DFT results

Q: What does RPBE on r2SCAN geometries give for Os diffusion by exchange with a vacancy in rhodium aluminide [No. 221] (on Rh's site, paired with a vacancy of Rh) (remark: the same calculation in r2SCAN missed its lab check)?
A: The diffusion activation energy at constant vacancy concentration is 4.29 eV.

Task: estimate the DFT-r2SCAN result for Pd migration by the vacancy mechanism in CoSi2 [Fm-3m] (starting from Pd on Si's site and a vacancy of Si, whose lowest pair has Pd moved to Co's site) (remark: this method missed its lab check; a structure wasn't relaxed in its final electronic state; an upper bound).
Answer: diffusion activation energy at constant vacancy concentration 0.91 eV

Task: estimate the DFT-r2SCAN result for Cr diffusion by exchange with a vacancy in columbium carbide [No. 225] (on Nb's site, paired with a vacancy of Nb) (remark: this method missed its lab check).
Answer: diffusion activation energy at constant vacancy concentration 4.58 eV

Q: What does optB86b-vdW on r2SCAN geometries give for Co diffusion by exchange with a vacancy in hafnium(IV) carbide [No. 225] (on Hf's site, paired with a vacancy of Hf) (remark: the same calculation in r2SCAN missed its lab check; a lower path may be missing)?
A: The diffusion activation energy at constant vacancy concentration is 2.53 eV.

Task: estimate the PBEsol on r2SCAN geometries result for Mo diffusion by exchange with a vacancy in AlOs [No. 221] (starting from Mo on Os's site and a vacancy of Os, whose lowest pair has Mo moved to Al's site) (remark: the same calculation in r2SCAN missed its lab check; an upper bound).
Answer: diffusion activation energy at constant vacancy concentration 2.78 eV

Q: What does optB86b-vdW on r2SCAN geometries give for Ru diffusion by exchange with a vacancy in nickel monoaluminide [No. 221] (starting from Ru on Al's site and a vacancy of Al, whose lowest pair has Ru moved to Ni's site) (remark: the same calculation in r2SCAN missed its lab check; a lower, disordered structure isn't counted; an upper bound)?
A: The diffusion activation energy at constant vacancy concentration is 1.69 eV.

Q: What does optB86b-vdW on r2SCAN geometries give for Pd migration by the vacancy mechanism in ScAl [Pm-3m] (on Al's site, paired with a vacancy of Al) (remark: the same calculation in r2SCAN missed its lab check; the whole cell distorts, so it may depend on the cell's size; an upper bound)?
A: The diffusion activation energy at constant vacancy concentration is 2.33 eV.

Task: estimate the DFT-r2SCAN result for vanadium diffusion by exchange with a vacancy in AlNTi2 [No. 194] (on Al's site, paired with a vacancy of Al) (remark: this method missed its lab check; an upper bound).
Answer: diffusion activation energy at constant vacancy concentration 0.91 eV

Q: What does PBEsol on r2SCAN geometries give for Al diffusion by exchange with a vacancy in ruthenium monosilicide [No. 221] (on Ru's site, paired with a vacancy of Ru) (remark: the same calculation in r2SCAN missed its lab check; may not be converged with the cell's size; an upper bound)?
A: The diffusion activation energy at constant vacancy concentration is 3.63 eV.

Task: estimate the DFT-r2SCAN result for Ru diffusion by exchange with a vacancy in niobium disilicide [No. 180] (on Nb's site, paired with a vacancy of Nb) (remark: this method missed its lab check; an upper bound).
Answer: diffusion activation energy at constant vacancy concentration 4.79 eV

Q: What does RPBE on r2SCAN geometries give for Cr diffusion by exchange with a vacancy in RuTi [No. 221] (on Ti's site, paired with a vacancy of Ti) (remark: the same calculation in r2SCAN missed its lab check; an upper bound)?
A: The diffusion activation energy at constant vacancy concentration is 2.41 eV.

Q: What does DFT-r2SCAN give for K migration by the vacancy mechanism in Ru2Al3 [I4/mmm] (on Al's site, paired with a vacancy of Al) (remark: this method missed its lab check; an upper bound)?
A: The diffusion activation energy at constant vacancy concentration is 1.02 eV.

Q: What does RPBE on r2SCAN geometries give for Zr diffusion by exchange with a vacancy in niobium(III) nitride [No. 187] (on Nb's site, paired with a vacancy of Nb) (remark: the same calculation in r2SCAN missed its lab check)?
A: The diffusion activation energy at constant vacancy concentration is 2.58 eV.

Task: estimate the DFT-r2SCAN result for Nb diffusion by exchange with a vacancy in platinum dialuminide [No. 225] (on Al's site, paired with a vacancy of Al) (remark: this method missed its lab check).
Answer: diffusion activation energy at constant vacancy concentration 1.11 eV

Q: What does PBEsol on r2SCAN geometries give for Y diffusion by exchange with a vacancy in moly disilicide [No. 139] (on Mo's site, paired with a vacancy of Mo) (remark: the same calculation in r2SCAN missed its lab check; may not be converged with the cell's size; an upper bound)?
A: The diffusion activation energy at constant vacancy concentration is 5.52 eV.

Task: estimate the PBEsol on r2SCAN geometries result for Co diffusion by exchange with a vacancy in trimolybdenum silicide [No. 223] (on Mo's site, paired with a vacancy of Mo) (remark: the same calculation in r2SCAN missed its lab check; an upper bound).
Answer: diffusion activation energy at constant vacancy concentration 1.84 eV